First-principles data

PBEsol ΔSCF on r2SCAN+rVV10 geometries gives a C atom (in C5H15N2O3Sn; bonded to 3 H and O) of the adsorbed product of the step O-SnMe(NMe2)2* + O3 → O-Sn(NMe2)2(OOOMe)* (earlier: SnMe(NMe2)3 binds at O-H and loses NMe2 as HNMe2) on OH-terminated α-cristobalite SiO<sub>2</sub>(101) bearing 4.9 single Si–OH groups per square nanometer (coverage 0.61 per nm²) (remark: not checked against measurements; the product may have lower forms) a core-level C 1s binding-energy shift (relative to C bonded to 3 H and Sn in gaseous SnMe(NMe2)3) of 1.86 eV. r2SCAN ΔSCF on r2SCAN+rVV10 geometries gives a C atom (in C8H25N4Sn; bonded to 3 H and N; 1.8 Å above the adsorbate-free surface's top heavy atom; one of 2 alike) of reacted Sn(NMe2)4 (turned into C8H25N4Sn (with H from the slab, on Hf and N)) on aminated monoclinic HfO2(001), with 3.8 bridging NH2 and 3.8 bridging OH per nm² (coverage 0.95 per nm²) (remark: not checked against measurements; the surface is metastable, as it has a lower form; other products may be lower) a C 1s core-level shift (CLS) referenced to C with 3 H and one N as bonded neighbors in the isolated Sn(NMe2)4 molecule of -0.54 eV, a C 1s XPS binding energy shift due to initial-state effects, relative to C attached to 3 H and N in tetrakis(dimethylamino)tin (TDMASn) vapor of 0.64 eV and a final-state (screening) part of the C 1s shift relative to C bonded to 3 H and N in gaseous Sn(NMe2)4 of -1.18 eV. HSE06 ΔSCF on r2SCAN+rVV10 geometries predicts that a C atom (bonded to 3 H and Si; one of 3 alike) of intact adsorbed SiMe3(NMe2) on bare a-Al<sub>2</sub>O<sub>3</sub> (coverage 0.90 per nm²) (remark: not checked against measurements; one small patch, and a learned potential made the glass; at best metastable, as a reacted form is lower) has a C 1s core-level shift relative to C bonded to 3 H and one Si in gas-phase SiMe3(NMe2) of 0.61 eV.